Simulation summary

m-hafnium dioxide, Hf-site La paired with Hf-site La, charge -1, spin 1/2, about C1 symmetry, nucleus: Hf with 7 O at 2.06 to 2.20 Å, 2.16 Å from the atom with the most spin; DD-PBE0 on HSE06 geometries (remark: this charge is never the stable one; the isotropic part lacks core polarization); isotropic ¹⁷⁷Hf hyperfine coupling a -18.7 MHz; axial ¹⁷⁷Hf hyperfine coupling b (A∥ = a + 2b) -0.70 MHz